Calculated properties

Calculations on GaAlAg2Se4 (space group I-4) (+1.6% biaxial strain in the (001) plane, other dimensions held) with HSE06@PBE yield a calculated minimum direct band gap of 1.685 eV.
With HSE06+D3(BJ), we obtain for C6H9N5Pd (space group P-1) (at 8 GPa) a calculated minimum direct band gap of 4.156 eV.
With GW (G0W0@r2SCAN), we obtain for MoSr3O6 (space group C2/m) (at 10 GPa) a calculated minimum direct band gap of 4.308 eV and an optical transition energy (median) of 9.765 eV.
With hybrid DFT (HSE06), we obtain for MoS3 (space group P63) a calculated minimum direct band gap of 1.141 eV.